DFT results

C11H11IN4O [P-1] / r2SCAN+rVV10 / quadrupole coupling size (I): 68.5 MHz / highest NQR line (I): 20.3 MHz
RbAuSe [#63] / r2SCAN+rVV10 / electron density of states mass: 0.71 m_e / effective density of conduction states at 300 K: 1.5e+19 per cm³ / distance to the next conduction band: 0.13 eV / hole mass: 0.92 m_e / hole density of states mass: 1.0 m_e / effective density of valence states at 300 K: 2.7e+19 per cm³
SrNb3Se6 [#193] / r2SCAN+rVV10 / mean Bader charge (Sr): 1.53 e / mean Bader charge (Nb): 1.43 e / mean Bader charge (Se): -0.97 e
Y2Ir2Zn3 [#12] / DFT (r2SCAN) / interband ε2 (0.5 eV): 75 / interband ε2 (0.75 eV): 55 / interband ε2 (1 eV): 40 / interband ε2 (1.25 eV): 31 / interband ε2 (1.5 eV): 26 / interband ε2 (2 eV): 15
K5NbO5 [C2/c] / DFT (r2SCAN) / distance to the next valence band: 0.00 eV
Ag2Zn [#139] / DFT (r2SCAN) / absorption of a small sphere in water (400 to 700 nm): 27 μm²/μm³ / absorption of a small sphere in water (700 to 1350 nm): 0.63 μm²/μm³
ordered SnTe0.75S0.25 [#31] / r2SCAN+rVV10 / electrons per atom (filled shells, Sn 5s): 1.9 / band centre from the valence band top (filled shells, Sn 5s): -6.41 eV / electrons per atom (filled shells, Sn 5p): 1.9 / electrons per atom (filled shells, Te 5s): 1.8 / band centre from the valence band top (filled shells, Te 5s): -11.65 eV / electrons per atom (filled shells, Te 5p): 4.3
O3-KCrS2 / DFT (r2SCAN) / electron density of states mass: 1.4 m_e / effective density of conduction states at 300 K: 4.3e+19 per cm³ / distance to the next conduction band of its spin: 0.52 eV / distance to the conduction bottom of the other spin: 0.28 eV / hole mass: 2.6 m_e / hole density of states mass: 5.7 m_e